Simulation summary

crystal	system	theory	remark	highest harmonic eigenfrequency of the guest with the glass immobilised [cm-1]	ω_harm of the guest (2nd highest mode, fixed host) [cm-1]	3rd highest harmonic frequency of the guest (host atoms fixed) [cm-1]	ω_harm of the guest (4th highest mode, fixed host) [cm-1]	ω_harm of the guest (5th highest mode, fixed host) [cm-1]
GeS2 glass	one Cl2 molecule, at one cell's bottleneck, centred 2.57 Å from the nearest atom of the undisturbed glass, closest contact Cl to S 2.83 Å, at the transition state	r2SCAN+rVV10	a learned potential made the glass; for the intact gas, which may also react with the glass	470	140	140	110	100